Calculated properties

When alpha-Bi2Ti4O11 is calculated with r2SCAN, the E_form of the lowest-energy stoichiometric antisite pair is 2.77 eV.
When Y2Mg3Ge3O12 (space group I41/acd) (elements: metals) is calculated with r2SCAN, the E_form of the lowest-energy stoichiometric antisite pair is -0.11 eV.
When LiYGe (space group F-43m) (elements: metals) is calculated with r2SCAN, the E_form of the lowest-energy stoichiometric antisite pair is 1.50 eV.
We ran r2SCAN on HfAuIn (space group P-62m) and found that its E_form of the lowest-energy stoichiometric antisite pair is 0.87 eV.